DFT results

Q: What does HSE06 give for a neutral Ti antisite on the Mg site in Mg2SnTi in P4/mmm, tetragonal (relative to the pure elements, supercell of 32 atoms) (remark: doubtful: it includes the strain energy of another functional's geometry)?
A: The formation energy E_f is -0.16 eV.

Task: estimate the PET-OMAD-S (machine-learned potential) result for a neutral Sn vacancy (11-fold site) in Mg2Pd3Sn2 in R3m, rhombohedral (relative to the pure elements, supercell of 28 atoms).
Answer: formation energy E_f 2.14 eV

Q: What does HSE06 give for a neutral Al vacancy (4-fold site) in Ba2In5Al3 in P-4m2 (30-atom cell, from the pure elements) (remark: doubtful: it includes the strain energy of another functional's geometry)?
A: The formation energy E_f is 0.80 eV.

Q: What does r²SCAN give for a neutral Y vacancy in Y4ZrN5 in I4/m (30-atom cell, from the pure elements)?
A: The formation energy E_f is 4.71 eV.

Task: estimate the PET-OMat-S+D3(BJ) (machine-learned potential) result for a neutral As vacancy (site 1 of 2) in As2Ga6NP3 in Pm, monoclinic (relative to the pure elements, supercell of 24 atoms).
Answer: formation energy E_f 2.56 eV

Task: estimate the HSE06 result for a neutral Ni vacancy in Hf2Ni4Si4Ti in Immm, orthorhombic (relative to the pure elements, supercell of 33 atoms) (remark: doubtful: it includes the strain energy of another functional's geometry).
Answer: formation energy E_f 2.14 eV

Q: What does HSE06 give for a neutral Ni vacancy (next to 2 In, 6 Ni, 2 Sb and 1 Sn) in Ni6In2SnSb in Pmm2 (30-atom cell, from the pure elements) (remark: doubtful: it includes the strain energy of another functional's geometry)?
A: The formation energy E_f is -0.25 eV.

Q: What does mBEEF give for neutral interstitial Cl in Cl6Na2ScTl in R3, rhombohedral (relative to the pure elements, supercell of 40 atoms) (remark: doubtful: it includes the strain energy of another functional's geometry)?
A: The formation energy E_f is 0.89 eV.

Q: What does LDA give for a neutral S vacancy in CaCuLaSSe2 in Cmcm, orthorhombic (relative to the pure elements, supercell of 36 atoms) (remark: doubtful: it includes the strain energy of another functional's geometry)?
A: The formation energy E_f is 4.61 eV.

Q: What does r2SCAN+rVV10 give for a neutral B vacancy (site 2 of 3) in B7ClFe3O13 in R3c, rhombohedral (relative to the pure elements, supercell of 48 atoms)?
A: The formation energy E_f is 6.04 eV.

Q: What does r2SCAN+SOC give for a neutral S vacancy (site 2 of 4) in CdS4Te2Zn5 in P3m1, trigonal (relative to the pure elements, supercell of 36 atoms) (remark: doubtful: it includes the strain energy of another functional's geometry)?
A: The formation energy E_f is 4.03 eV.

Task: estimate the HSE06 result for neutral interstitial Zn in Ga3InLa2Zn4 in P-4m2, tetragonal (relative to the pure elements, supercell of 30 atoms) (remark: doubtful: it includes the strain energy of another functional's geometry).
Answer: formation energy E_f 2.43 eV